Calculations on TiO2:Zn,Sb (rutile, 4 Zn_Ti + 8 Sb_Ti in 12 f.u.) (stress-free P42/mnm cell, most stable atomic arrangement found) with DFT-PBEsol (remark: not checked against measurements) yield a minimum Γ-point optical phonon wavenumber (36-atom cell, without LO/TO splitting) of 86 cm-1 and a highest zone-centre optical phonon frequency in the 36-atom cell without LO-TO splitting of 755 cm-1.